We ran DFT (PBEsol) on monoclinic Cd2SiMoO7 [Cm, no. 8] (uniaxially strained by -2% along [010]) and found that its lattice parameter a is 6.639 Å, its cell length b is 8.965 Å, its c-axis lattice parameter is 5.111 Å, its crystallographic density Dx is 5.104 g/cm3, its average nearest-neighbour interatomic distance is 1.796 Å and its shortest Mo–neighbor distance in the first coordination shell is 1.774 Å.